Formula  Symmetry  Case  Method  Remark  Result
the second transition state in the aqueous cleavage of the Si-O bond of Si(CH3)2-O in the ring Si(CH3)2O(SiH2O) (a cluster model of a low-k organosilicate) by water (helped by H3PO4)  -  3 further explicit waters, etchant at 1 mol/L, associative path; at this point: Si-O breaks and 2 H transfers  B3LYP-D4/C-PCM  -  Si–O_LG distance (LG: leaving group) 2.140 Å; imaginary frequency (absolute value) 144 1/cm
the reaction SiH2I2* → SiH2I* + I* on Ni-terminated δ-Ni2Si(100) (axes b < a < c) precovered with 5.7 I per nm²  -  1.05 nm² cell  r2SCAN+rVV10//rev-vdW-DF2  not checked against measurements; an adsorbed state may be short-lived  ΔE of reaction with adsorbates at infinite separation -0.58 eV
bixbyite indium(III) oxide  Ia-3, no. 206  F–Mg defect pair (F<sub>i</sub>–Mg<sub>In</sub>), charge -1, spin 1/2, on the In site with 6 O at a mean 2.18 Å, about C1 symmetry, nucleus: In with 6 O at 2.15 to 2.28 Å and 1 F at 2.16 Å, 2.18 Å from the atom with the most spin  r2SCAN on HSE06 geometries  a lower, rearranged state exists  e²Qq/h of ¹¹⁵In -100 MHz; spin density integrated over the atom's Voronoi cell -0.005 electrons
t-phase ZrO<sub>2</sub> (P42/nmc) with 6.25% La (cation-site basis) and 1.56% compensating O vacancies (O-site basis)  -  coherent with the (111) plane of the polar phase at +3% biaxial strain, in its own most stable orientation, one SQS supercell (Zr<sub>30</sub>La<sub>2</sub>O<sub>63</sub>)  r²SCAN  the same calculation in r2SCAN+rVV10 missed its lab check; the tetragonal cell is distorted, and is tetragonal only on average  energy difference with respect to the film in the monoclinic phase 14.7 meV per formula unit
HCOOH* → HCOO* + H* on Ru(0001) with 1.3 2,3-dimethylbutadiene molecules per nm² preadsorbed  -  1.59 nm² cell, dmbd: 2,3-dimethylbutadiene  RPBE//rev-vdW-DF2  any barrier to entering the layer is left out  apparent activation barrier, referenced to the gas-phase reactant 0.18 eV
amorphous In-Ga-Zn-O (In:Ga:Zn = 4:1:1)  -  In atom (bonded to 6 O at 2.14 to 2.26 Å), defect-free quenched configuration #5  r²SCAN  such values missed their lab check, which had only other elements; a learned potential made the glass; the sign means little, as η is near 1  quadrupole coupling constant C_Q of ¹¹⁵In 127 MHz; quadrupole asymmetry parameter η 0.94
Al<sub>3</sub>Os<sub>2</sub>  I4/mmm, no. 139  self-supporting film (orientation (110), thickness 1.1 nm), 5-layer slab  r²SCAN  -  relaxed interlayer distance between layers 1 and 2 from the top 2.204 Å; relaxed interlayer distance between layers 2 and 3 from the top 2.190 Å; relaxed interlayer distance between layers 3 and 4 from the top 2.190 Å
4H-silicon carbide  -  Mg–B defect pair (Mg<sub>Si</sub>–B<sub>C</sub>), ground-state structure at each charge state q  HSE  not checked against measurements  hydrostatic strain-induced shift in formation energy for charge state q = -1 at ΔV/V = -1.5%, with E<sub>F</sub> at the valence band maximum 251 meV; hydrostatic strain-induced shift in formation energy for charge state q = -1 at ΔV/V = +1.5%, with E<sub>F</sub> at the valence band maximum -250 meV; E<sub>form</sub>(ε<sub>biax</sub> = -2%) − E<sub>form</sub>(ε<sub>biax</sub> = 0), (001) plane, q = -1, E<sub>F</sub> = E<sub>V</sub> 380 meV; E<sub>form</sub>(ε<sub>biax</sub> = +2%) − E<sub>form</sub>(ε<sub>biax</sub> = 0), (001) plane, q = -1, E<sub>F</sub> = E<sub>V</sub> -636 meV; formation enthalpy change of the defect in charge state -1 with uniaxial loading along [100] to -1% strain, preferred orientation, Fermi energy at the valence-band edge -20 meV; formation enthalpy change of the defect in charge state -1 with uniaxial loading along [100] to +1% strain, preferred orientation, Fermi energy at the valence-band edge -212 meV
the gas-phase protolysis TaH2F3 + H2 → TaH3F2 + HF  -  -  PW6B95-D3(BJ)//ωB97X-D3(BJ)  the same calculation in ωB97M-V missed its lab check on transition metals' reaction enthalpies  ΔH<sub>rxn</sub> at 298 K 160.2 kJ mol⁻¹
a-InZnO (In:Zn = 2:1)  -  O atom (bonded to 2 In and 2 Zn at 1.91 to 2.18 Å), defect-free quenched configuration #4  HSE06 on r2SCAN geometries  such values missed their lab check; a learned potential made the glass  C_Q(¹⁷O) 1.92 MHz
(101) surface of α-cristobalite SiO<sub>2</sub> with 4.9 Q³ silanols per nm²  -  reaction O-H* + B(NMe2)3 → O-B(NMe2)2* + HNMe2 (first ligand exchange), 1.63 nm² surface cell  HSE06-D3(BJ)//r2SCAN+rVV10  r2SCAN+rVV10 missed its lab check on barriers; a lower path may exist  forward barrier from the adsorbed state 0.61 eV; ΔE<sub>TS</sub> (vs. separated reactants) -0.20 eV; E<sub>a</sub>,rev (from adsorbed products) 0.49 eV; overall barrier E<sub>b</sub> (biggest climb from any state to a downstream state, up to and including desorption) 0.61 eV
OH/H-terminated Si<sub>0.5</sub>Ge<sub>0.5</sub>(100) (OH on Si and H on Ge of each dimer, alternating sides along the row)  -  Cl atom (bonded to H and 3 F) of intact adsorbed ClF3, at a coverage of 0.82/nm²  PBEsol ΔSCF on r2SCAN+rVV10 geometries  one random arrangement of the alloy; at best metastable, as a reacted form is lower; less sure, as electrons probably drifted into a level that the hole pulls down  E<sub>B</sub>(Cl 2p3/2) (adsorbate-free surface E<sub>vac</sub> = 0, calibrated to one experimental line) 206.19 eV